Calculations on W2Fe3Si [P63/mmc] with MACE-MPA-0 (machine-learned potential) yield an elastic stiffness constant C44 of 109.7 GPa, a Poisson's ratio (Voigt–Reuss–Hill average) of 0.338, a polycrystalline P-wave velocity of 6.361 km s⁻¹, a transverse elastic wave velocity in the polycrystal of 3.149 km s⁻¹ and a ΘD (elastic) of 454.9 K. Calculations on LaZrSbO6 [P312] with MACE-MPA-0 (machine-learned potential) yield an elastic stiffness constant C44 of 48.79 GPa, a Poisson's ratio (Voigt–Reuss–Hill average) of 0.313, a polycrystalline P-wave velocity of 5.833 km s⁻¹, a transverse elastic wave velocity in the polycrystal of 3.043 km s⁻¹ and a ΘD (elastic) of 411.8 K.